Simulation summary

| Formula | Symmetry | Case | Method | Remark | Result |
|---|---|---|---|---|---|
| gas-phase reaction Hf(NCO)(OMe)3 → Hf(OMe)3 + NCO | - | - | a collision-limit estimate on PBE0-D3(BJ) | not checked against measurements | log10 of an upper bound on the high-pressure rate constant in s⁻¹ (200 °C) -37.7; log10 of an upper bound on the high-pressure rate constant in s⁻¹ (300 °C) -27.7; log10 of an upper bound on the high-pressure rate constant in s⁻¹ (400 °C) -20.6 |
| MgO | Fm-3m | S on O's site, charge +3, spin 1/2, about C1 symmetry, nucleus: O with 6 Mg at 2.09 to 2.18 Å, 3.14 Å from the atom with the most spin | r²SCAN on HSE06 geometries | this charge is never the stable one | quadrupole coupling eQVzz/h of ¹⁷O 1.07 MHz; net spin on the atom (in its Voronoi cell) 0.024 electrons |
| an N dangling bond (backed by two Si) near the interface of Si3N4 on the polar faces of Al0.25Ga0.75N | - | 4.8 Å into the amorphous Si3N4 from interface 2, the N face, (000-1), of Al0.25Ga0.75N against Si3N4, total charge +1, reaction: N-H + H on an anion → bare N + H2 | HISS | one path at one site in one model; the path dips below its start; not checked against measurements | energy of the initial state relative to the neutral dangling bond alone, H2 in the gas and a hole at the valence edge of Al0.25Ga0.75N -5.46 eV |
| hydroxylated α-Al2O3(0001) slab carrying 15.3 bridging OH groups per square nanometre | - | reaction O-H* + Al2Me6 → O-Al2Me5* + CH4 (first ligand exchange), in-plane supercell area of 1.37 nm² | transition-state theory on HSE06-D3(BJ)//r²SCAN+rVV10 | r2SCAN+rVV10 missed its lab check on barriers; a lower path may exist | log10 of the rate constant of crossing the barrier in s⁻¹ (from the adsorbed state, 100 °C) 3.1; log10 of the rate constant of crossing the barrier in s⁻¹ (from the adsorbed state, 200 °C) 5.2; log10 of the rate constant of crossing the barrier in s⁻¹ (from the adsorbed state, 300 °C) 6.6; log10 of the rate constant of crossing the barrier in s⁻¹ (from the adsorbed state, 400 °C) 7.6 |
| the reaction AlCl3* → AlCl2* + Cl* on Al-terminated NiAl(100) | - | - | RPBE//rev-vdW-DF2 | this method puts whole depositions too far uphill | reaction energy (each species adsorbed separately) -0.06 eV |
| amorphous InGaZnO_x (In/Ga/Zn molar ratio 2/3/1) | - | O atom (bonded to 2 Ga and 1 Zn; 3.01 Å from the defect) at an O vacancy (charge 0; the missing O was bonded to 3 In; nearest metals In at 1.4 Å, In at 2.1 Å, In at 2.2 Å, Ga at 3.1 Å and Zn at 3.3 Å) | HSE06 on r²SCAN geometries | such values missed their lab check; a learned potential made the glass | quadrupole coupling C_Q of ¹⁷O 5.86 MHz |
| gaseous ZrCl | - | name: zirconium monochloride | G0W0@ωB97X-D3(BJ)//ωB97X-D3(BJ) | not checked against measurements; a ground state's spin is unsure | binding energy of occupied level 7 (counted from the highest, with levels of like energy grouped) 36.1 eV; binding energy of occupied level 8 (counted from the highest, with levels of like energy grouped) 37.1 eV |
| amorphous Hf2Si2O5N2 | - | reaction Si-O + HBr → Si-Br + H-O of one molecule with one Si-O bond, at one 1.61 Å bond picked for a low transition state, with the attacked Si bonded to 3 O and 1 N, and the leaving O to 2 Si at an angle of 176° to the bond | transition-state theory on r²SCAN+rVV10 | not checked against measurements; a learned potential made the glass; other bonds change too; the search is unsure in glasses with a metal; includes the molecule's move from another atom, where it may react more easily; the attacked bond doesn't fully break; no tunnelling or back reaction | log10 of the rate constant in s⁻¹ (once the molecule is beside the bond, 400 °C) 8.3; log10 of the rate constant in s⁻¹ (once the molecule is beside the bond, 900 °C) 10.2 |
| gaseous Mo(CO)5(thf) | - | name: pentacarbonyl(tetrahydrofuran)molybdenum | binary-encounter-Bethe (BEB) theory on G0W0 levels//ωB97X-D3(BJ) | not checked against measurements | peak total electron-impact ionization cross section 34.2 Å²; electron energy at the peak of the ionization cross section 82 eV |
| HfCp2NCl adsorbed on Hf/N-terminated HfN(100) | - | - | r²SCAN+rVV10//rev-vdW-DF2 | the same calculation in rev-vdW-DF2 missed its lab check | formation energy (against Hf(s), CH4(g), HCl(g), NH3(g) and H2(g)) 6.51 eV |
| diamond-cubic Ge | - | Cu_Ge, at the measured lattice, charge -1, spin 1, about C3v symmetry, nucleus: Ge with 4 Ge at 2.45 Å, 6.2 Å from the atom with the most spin, mean of 3 alike | DD-PBE0 on HSE06 geometries | the ground state is unsure; probably depends on the cell's size; sensitive to the k-mesh | net spin on the atom (in its Voronoi cell) 0.019 electrons |
| Ge-doped cubic BN (F-43m) with 6.25% of the N sites substituted (5.3×10²¹ cm⁻³) | - | neutral dopants in a periodic supercell, lattice constants fixed at the undoped r2SCAN values, -43m site symmetry, without SOC | HSE06 on r²SCAN geometries | not checked against measurements; another form is close in energy, and other methods may prefer it; unreliable, as the coarse k-mesh may polarize the carriers falsely; its carriers are neither clearly free nor bound | spin splitting of the conduction band edge (minority minus majority) 0.050 eV |